First-principles data

We ran r²SCAN on α-CeIr2Si2 and found that its permittivity at 633 nm (ε1) is 6.0 and its permittivity at 633 nm (ε2) is 20.

We ran r²SCAN on tetragonal La-Mg-Zn compound LaMg9Zn2 [I4_1/amd, No. 141] and found that its permittivity at 633 nm (ε1) is -20 and its permittivity at 633 nm (ε2) is 22.

We ran r²SCAN on tetragonal CaNiRh2C (calcium nickel rhodium carbide) [P4/mmm, No. 123] and found that its permittivity at 633 nm (ε1) is -6.5 and its permittivity at 633 nm (ε2) is 25.

When tetragonal LaMgB12 (lanthanum magnesium boride) [P4/mmm, No. 123] is calculated with r²SCAN, the permittivity at 633 nm (ε1) is 6.8 and the permittivity at 633 nm (ε2) is 1.5.

We ran r2SCAN+rVV10 on Sc2HfTe4 [C2/m] and found that its permittivity at 633 nm (ε1) is 7.4 and its permittivity at 633 nm (ε2) is 6.6.

When Ca6PdAg [I4/mmm] is calculated with r²SCAN, the permittivity at 633 nm (ε1) is -9.9 and the permittivity at 633 nm (ε2) is 5.2.

When tetragonal Ti-Nb-In compound Ti4Nb3In [P4/mmm, No. 123] is calculated with r²SCAN, the permittivity at 633 nm (ε1) is -6.2 and the permittivity at 633 nm (ε2) is 21.

When Ir3Ge7-type trimolybdenum heptaantimonide is calculated with r²SCAN, the permittivity at 633 nm (ε1) is 29 and the permittivity at 633 nm (ε2) is 18.

We ran r²SCAN on tetragonal Zr-Nb-Au compound ZrNbAu [P4/nmm, No. 129] and found that its permittivity at 633 nm (ε1) is 4.7 and its permittivity at 633 nm (ε2) is 20.

We ran r²SCAN on Chevrel-phase DyMo6Se8 and found that its permittivity at 633 nm (ε1) is 21 and its permittivity at 633 nm (ε2) is 11.

When tetragonal Zr-Ni-Sn compound Zr2Ni2Sn [P4_2/mnm, No. 136] is calculated with r²SCAN, the permittivity at 633 nm (ε1) is 3.0 and the permittivity at 633 nm (ε2) is 25.

We ran r²SCAN on monoclinic Rh3Se2 (rhodium selenide) [C2/c, No. 15] and found that its permittivity at 633 nm (ε1) is 2.3 and its permittivity at 633 nm (ε2) is 26.

When rhombohedral Fe-Co-Al compound Fe2Co2Al [R-3m, No. 166] is calculated with r²SCAN, the permittivity at 633 nm (ε1) is -2.6 and the permittivity at 633 nm (ε2) is 20.

When La2RhGe6 [P-3m1] is calculated with r²SCAN, the permittivity at 633 nm (ε1) is -0.37 and the permittivity at 633 nm (ε2) is 28.

We ran r²SCAN on hexagonal LaNiSb (lanthanum nickel antimonide) [P6_3mc, No. 186] and found that its permittivity at 633 nm (ε1) is 2.4 and its permittivity at 633 nm (ε2) is 15.

We ran r²SCAN on Mg2NiRuAs2 [Ibam] and found that its permittivity at 633 nm (ε1) is 4.0 and its permittivity at 633 nm (ε2) is 9.2.